{"formula": "pristine TiN(100) against an amorphous SiO2 surface carrying 4.1 OH groups per nm²", "case": "initial uptake of RuO4 after the inhibitor trichloro(propyl)silane (100 Pa; a layer with a one-molecule gap in each cell wherever it stays), at 10 Pa precursor", "xc": "transition-state theory on r2SCAN+rVV10 (no better than guessing on published processes)", "remark": "this method missed its lab check on sticking probabilities; first steps on ideal surfaces, not a film's selectivity; one patch of a glass that a learned potential made; the limits are for a further step that takes 1 s or no time; the slab has a lower form; this approach missed its lab check on selectivity; uptake on TiN(100) may be too high", "lower end of the estimated range of log10 of the TiN(100) versus SiO2 uptake-rate ratio at 250 °C": 10.0, "lower end of the estimated range of log10 of the TiN(100) versus SiO2 uptake-rate ratio at 350 °C": 9.1, "upper limit of log10 of the uptake rate on TiN(100) over that on SiO2 at 250 °C": 22.0, "upper limit of log10 of the uptake rate on TiN(100) over that on SiO2 at 350 °C": 21.1}